Computed values

With rev-vdW-DF2//r2SCAN+rVV10, we obtain for the reaction H(g) → H(surface) on rearranged form of bare C54-TiSi2(001), after adsorbing 3.8 H per nm² (periodic surface cell, 1.57 nm² in area) (remark: not checked against measurements) a mean ΔE_rxn from zero up to this coverage of -2.57 eV. With HSE06//r2SCAN+rVV10, we obtain for the reaction Cl(surface) + 1/2 F2(g) → F(surface) + 1/2 Cl2(g) on Si0.5Ge0.5(100)-(2×1), with one Cl on each dimer atom, after replacing 0.8 Cl per nm² by F (1.23 nm² cell) (remark: r2SCAN+rVV10 missed its lab check on metals; one random arrangement of the alloy) a mean ΔE_rxn from zero up to this coverage of -2.13 eV. With rev-vdW-DF2//r2SCAN+rVV10, we obtain for the reaction 1/2 H2(g) → H(surface) on Ni(110) + 1.5 H/nm² (adsorbed on the bare surface) (periodic surface cell, 0.68 nm² in area) (remark: r2SCAN+rVV10 missed its lab check; its electronic state is in doubt) a mean ΔE_rxn from zero up to this coverage of -0.38 eV. Calculations on the reaction H(surface) + HF(g) → F(surface) + H2(g) on 4H-SiC(0001), with one H on each top Si atom, after replacing 1.0 H per nm² by F (periodic surface cell, 0.98 nm² in area) with HSE06//r2SCAN+rVV10 (remark: r2SCAN+rVV10 missed its lab check on metals; on the hexagonally stacked one of this polytype's two terraces) yield a mean ΔE_rxn from zero up to this coverage of -1.17 eV. Calculations on the reaction H2O(g) → O(surface) + H2(g) on Cu(111) + 6.1 O/nm² (adsorbed on the bare surface) (periodic surface cell, 0.66 nm² in area) with rev-vdW-DF2//r2SCAN+rVV10 (remark: r2SCAN+rVV10 missed its lab check) yield a mean ΔE_rxn from zero up to this coverage of 0.87 eV. Calculations on the reaction H2O(g) → O(surface) + H2(g) on Al(110) + 26.7 O/nm² (adsorbed on the bare surface) (periodic surface cell, 0.90 nm² in area) with rev-vdW-DF2//r2SCAN+rVV10 (remark: r2SCAN+rVV10 missed its lab check; a rebuilt layer, which a real surface needn't reach) yield a mean ΔE_rxn from zero up to this coverage of -2.55 eV. Calculations on the reaction N(surface) + 3 HCl(g) → 3 Cl(surface) + NH3(g) on initially bare TiN(100) with 1.4 N per nm² removed and 3 Cl put in place of each (periodic surface cell, 0.71 nm² in area) with r2SCAN+rVV10 (remark: not checked against measurements) yield a mean ΔE_rxn from zero up to this coverage of -3.68 eV. With HSE06//r2SCAN+rVV10, we obtain for the reaction O(surface) + 2 HCl(g) → 2 Cl(surface) + H2O(g) on initially bare amorphous Al₂O₃ surface after substitution of 2 Cl for each of 2.7 O atoms per nm² (periodic surface cell, 1.11 nm² in area) (remark: not checked against measurements; a rebuilt layer, which a real surface needn't reach; one patch of a glass that a learned potential made) a mean ΔE_rxn from zero up to this coverage of -1.34 eV and a mean energy change of the reaction on going from 0.9 nm⁻² to this coverage of -1.02 eV. Calculations on the reaction N(surface) + 3 HF(g) → 3 F(surface) + NH3(g) on F-substituted β-Si₃N₄(0001) (6.0 F/nm² and 6.0 NH/nm² before substitution, 0.7 N/nm² removed, 3 F added per N removed) (periodic surface cell, 1.50 nm² in area) with HSE06//r2SCAN+rVV10 (remark: not checked against measurements; a rebuilt layer, which a real surface needn't reach) yield a mean ΔE_rxn from zero up to this coverage of -2.25 eV. With RPBE//r2SCAN+rVV10, we obtain for the reaction HF(g) → HF(surface, split or whole) on AlN(0001) with every outermost Al singly capped (NH₂:NH₃ = 3:1), after adsorptive uptake of 1.0 HF nm⁻² (periodic surface cell, 1.00 nm² in area) (remark: not checked against measurements; the polar slab has an unscreened field) a mean ΔE_rxn from zero up to this coverage of -1.76 eV. Calculations on the reaction HF(g) → HF(surface, split or whole) on rearranged configuration of a-InGaZnO₄ with surface OH after HF adsorption at 6.9 molecules/nm² (periodic surface cell, 1.16 nm² in area) with rev-vdW-DF2//r2SCAN+rVV10 (remark: not checked against measurements; a rebuilt layer, which a real surface needn't reach; one patch of a glass that a learned potential made) yield a mean ΔE_rxn from zero up to this coverage of -1.10 eV and a mean energy change of the reaction on going from 5.2 nm⁻² to this coverage of -0.96 eV. With r2SCAN+rVV10, we obtain for the reaction F(g) → F(surface) on InP(110) surface carrying 10.9 adsorbed fluorine atoms per nm², with no adsorbates beforehand (periodic surface cell, 1.47 nm² in area) (remark: this method missed its lab check on metals; a rebuilt layer, which a real surface needn't reach) a mean ΔE_rxn from zero up to this coverage of -4.42 eV. Calculations on the reaction O(surface) + 1/2 S2(g) → S(surface) + 1/2 O2(g) on initially bare bixbyite In2O3(111), after replacing 10.1 O per nm² by S (periodic surface cell, 1.78 nm² in area) with HSE06//r2SCAN+rVV10 (remark: not checked against measurements; a rebuilt layer, which a real surface needn't reach) yield a mean ΔE_rxn from zero up to this coverage of 0.96 eV. With RPBE//r2SCAN+rVV10, we obtain for the reaction OH(surface) + 1/2 F2(g) → F(surface) + 1/2 O2(g) + 1/2 H2(g) on α-quartz SiO₂(0001) terminated by 9.7 geminal silanols per nm², after OH → F exchange of 0.7 per nm² (periodic surface cell, 1.44 nm² in area) (remark: not checked against measurements) a mean ΔE_rxn from zero up to this coverage of -0.53 eV. With RPBE//r2SCAN+rVV10, we obtain for the reaction OH(surface) + HF(g) → F(surface) + H2O(g) on hydroxylated anatase TiO₂(001) surface bearing 4.7 terminal OH/nm², after 1.6 OH/nm² were substituted by F (periodic surface cell, 1.28 nm² in area) (remark: not checked against measurements; a rebuilt layer, which a real surface needn't reach) a mean ΔE_rxn from zero up to this coverage of -0.56 eV and a mean energy change of the reaction on going from 0.8 nm⁻² to this coverage of -0.60 eV. With HSE06//r2SCAN+rVV10, we obtain for the reaction O(surface) + 2 HF(g) → 2 F(surface) + H2O(g) on initially bare amorphous HfO₂ surface after substitution of 2 F for each of 2.5 O atoms per nm² (periodic surface cell, 1.20 nm² in area) (remark: not checked against measurements; a rebuilt layer, which a real surface needn't reach; one patch of a glass that a learned potential made) a mean ΔE_rxn from zero up to this coverage of -2.26 eV and a mean energy change of the reaction on going from 0.8 nm⁻² to this coverage of -1.97 eV. With HSE06//r2SCAN+rVV10, we obtain for the reaction HBr(g) → HBr(surface, split or whole) on initially adsorbate-free monoclinic ZrO₂(1̄11) after uptake of 3.0 HBr per nm² (periodic surface cell, 1.33 nm² in area) (remark: not checked against measurements; a rebuilt layer, which a real surface needn't reach) a mean ΔE_rxn from zero up to this coverage of -1.68 eV and a mean energy change of the reaction on going from 1.5 nm⁻² to this coverage of -1.50 eV. With rev-vdW-DF2//r2SCAN+rVV10, we obtain for the reaction H(g) → H(surface) on Mo(110) + 21.5 H/nm² (adsorbed on the bare surface) (periodic surface cell, 0.84 nm² in area) (remark: r2SCAN+rVV10 missed its lab check) a mean ΔE_rxn from zero up to this coverage of -2.89 eV. With r2SCAN+rVV10, we obtain for the reaction O(surface) + F2(g) → 2 F(surface) + 1/2 O2(g) on MgO(111) pre-fluorinated to 13.1 bridging F/nm², with 3.3 O/nm² subsequently replaced at 2 F per O (periodic surface cell, 0.92 nm² in area) (remark: not checked against measurements; a rebuilt layer, which a real surface needn't reach) a mean ΔE_rxn from zero up to this coverage of -4.53 eV. Calculations on the reaction HCl(g) → Cl(surface) + 1/2 H2(g) on monolayer MoS₂ with 2.9 × 10¹⁴ cm⁻² of adsorbed chlorine (periodic surface cell, 1.40 nm² in area) with rev-vdW-DF2//r2SCAN+rVV10 (remark: not checked against measurements; a rebuilt layer, which a real surface needn't reach; this coverage is unstable against its neighbours, or a lower structure was missed) yield a mean ΔE_rxn from zero up to this coverage of 1.40 eV. With r2SCAN+rVV10, we obtain for the reaction Cl(g) → Cl(surface) on cubic TaN(100) + 2.6 Cl/nm² (adsorbed on the bare surface) (periodic surface cell, 0.77 nm² in area) (remark: not checked against measurements; the starting surface has a lower form) a mean ΔE_rxn from zero up to this coverage of -4.39 eV. With r2SCAN+rVV10, we obtain for the reaction HF(g) → F(surface) + 1/2 H2(g) on initially bare Ge(100), with buckled dimers (p(2×2)), after adsorbing 1.6 F per nm² (1.28 nm² cell) (remark: this method missed its lab check on metals) a mean ΔE_rxn from zero up to this coverage of -1.00 eV. Calculations on the reaction O(surface) + 2 HF(g) → 2 F(surface) + H2O(g) on initially bare α-MoO₃(010) with 0.8 × 10¹⁴ O atoms/cm² each replaced by 2 F (periodic surface cell, 1.29 nm² in area) with HSE06//r2SCAN+rVV10 (remark: not checked against measurements; the slab may be too thin) yield a mean ΔE_rxn from zero up to this coverage of 0.26 eV. Calculations on the reaction 1/2 F2(g) → F(surface) on W(110) + 28.3 F/nm² (adsorbed on the bare surface) (periodic surface cell, 0.85 nm² in area) with RPBE//r2SCAN+rVV10 (remark: r2SCAN+rVV10 missed its lab check; a rebuilt layer, which a real surface needn't reach) yield a mean ΔE_rxn from zero up to this coverage of -3.20 eV and a mean energy change of the reaction on going from 21.2 nm⁻² to this coverage of -2.96 eV. With r2SCAN+rVV10, we obtain for the reaction 1/2 Br2(g) → Br(surface) on Pt(111) + 1.2 Br/nm² (adsorbed on the bare surface) (periodic surface cell, 0.80 nm² in area) (remark: this method missed its lab check; r2SCAN+rVV10's magnetism here may be an artefact) a mean ΔE_rxn from zero up to this coverage of -1.77 eV. With r2SCAN+rVV10, we obtain for the reaction O(surface) + F2(g) → 2 F(surface) + 1/2 O2(g) on fluorinated (0001) surface of wurtzite ZnO (5.6 bridging fluorine atoms per nm²) after exchanging 3.7 oxygen atoms per nm² for 2 fluorine atoms apiece (periodic surface cell, 1.08 nm² in area) (remark: not checked against measurements; the polar slab has an unscreened field) a mean ΔE_rxn from zero up to this coverage of -4.93 eV. With RPA@PBEsol//r2SCAN+rVV10, we obtain for the reaction HCl(g) → HCl(surface, split or whole) on Si(111), each top Si atom capped by one H, after adsorption of 2.6 HCl nm⁻² (periodic surface cell, 1.15 nm² in area) (remark: r2SCAN+rVV10 missed its lab check on metals; a rebuilt layer, which a real surface needn't reach) a mean ΔE_rxn from zero up to this coverage of -0.45 eV. With rev-vdW-DF2//r2SCAN+rVV10, we obtain for the reaction 1/2 H2(g) → H(surface) on Pd(111) + 11.4 H/nm² (adsorbed on the bare surface) (periodic surface cell, 0.79 nm² in area) (remark: r2SCAN+rVV10 missed its lab check; r2SCAN+rVV10's magnetism here may be an artefact) a mean ΔE_rxn from zero up to this coverage of -0.50 eV and a mean energy change of the reaction on going from 7.6 nm⁻² to this coverage of -0.46 eV. Calculations on the reaction HF(g) → F(surface) + 1/2 H2(g) on initially bare CoSi2(111), ending in a Si-Co-Si trilayer, after adsorbing 3.6 F per nm² (periodic surface cell, 1.10 nm² in area) with RPBE//r2SCAN+rVV10 (remark: not checked against measurements) yield a mean ΔE_rxn from zero up to this coverage of -0.82 eV. Calculations on the reaction I(g) → I(surface) on RuAl(110) surface carrying 1.0 adsorbed iodine atoms per nm², with no adsorbates beforehand (periodic surface cell, 1.00 nm² in area) with RPBE//r2SCAN+rVV10 (remark: r2SCAN+rVV10 missed its lab check; its electronic state is in doubt; r2SCAN+rVV10's magnetism here may be an artefact) yield a mean ΔE_rxn from zero up to this coverage of -2.65 eV. With r2SCAN+rVV10, we obtain for the reaction HCl(g) → HCl(surface, split or whole) on rearranged bare β-Ga₂O₃(010) after HCl adsorption to a coverage of 0.7 nm⁻² (periodic surface cell, 1.37 nm² in area) (remark: not checked against measurements; a rebuilt layer, which a real surface needn't reach) a mean ΔE_rxn from zero up to this coverage of -2.42 eV.